First-principles data

At the hybrid DFT (HSE06) level, neutral scandium on the yttrium site (site 1 of 2) in monoclinic InN₆Sc₂Y₃ in No. 10 (24-atom cell) shows a theoretical maximum gap around the Fermi energy of 1.468 eV and a theoretical HOMO-LUMO energy gap ΔEHL of 1.468 eV.
At the optPBE-vdW level, YPd2ZnGa2 in P-3m1 shows an electronic DOS in a window of about ±0.2 eV centered on the Fermi energy of 0.439 states/eV per atom.
According to SG4, orthorhombic Al₅AsPSb₃ in No. 44 has a theoretical band gap of 0.8 eV.
According to PET-MAD-S 1.6 (machine-learned potential), a germanium atom occupying a gallium lattice site in orthorhombic GaIr₂Ni₅ in No. 69 (1 in 4) has a substitutional energy of 0.4 eV.
At the DFT-PBEsol level, trigonal Ga₂MgNi₂Y in No. 164 shows a volume of 16 Å^3/atom.
According to DFT-PBEsol, the monoclinic AlGaPSb (0 1 0) surface in No. 8 (10.2 Å film) has a theoretical band gap of 0.8 eV.
According to DFT (LDA), a neutral vacant iridium site in orthorhombic Ir₂PdY₃ in No. 65 (24-atom cell) has an electronic DOS in a window of about ±0.4 eV centered on the Fermi energy of 0.509 states/eV per atom.
At the DFT (r2SCAN) level, Ge substituting for Mn in AlB2-type MnB2 in P6/mmm (1 in 8) (remark: not the ground state) shows a length of lattice vector a of 2.995 Å, a lattice constant c of 3.280 Å, an average bond length at the dopant site (12 nearest neighbors) of 2.442 Å and a ΔV_atom/V_atom of 7.116 %.
At the DFT-PBEsol level, neutral iron on the aluminum site (14-fold site) in monoclinic Al₈Fe₄Zr in No. 12 (26-atom cell) (remark: doubtful: it relaxed to a cell whose proportions differ from the given one's by over 8%) shows an electronic DOS in a window of about ±0.4 eV centered on the Fermi energy of 0.606 states/eV per atom, a spin polarization ratio near the Fermi energy of -21.74 %, a total spin moment ms of the cell of 12.52 Bohr magnetons and a largest on-site spin moment of 2.408 Bohr magnetons.
At the hybrid DFT (HSE06) level, a strontium atom occupying a potassium lattice site (12-fold site) in rhombohedral K₈Na₃Tl₁₃ in No. 166 (1 in 8) shows an electronic DOS in a window of about ±0.4 eV centered on the Fermi energy of 0.208 states/eV per atom.
At the hybrid DFT (HSE06) level, neutral silver on the copper site (4-fold site) in tetragonal AgAs₄Cu₃Sr₂ in No. 115 (30-atom cell) shows an electronic DOS in a window of about ±0.4 eV centered on the Fermi energy of 0.276 states/eV per atom.
According to DFT (r2SCAN), the hexagonal Ga₄Ge₂In₃ (101̄0) surface in No. 189 (12.5 Å film) has a work function of 4.1 eV.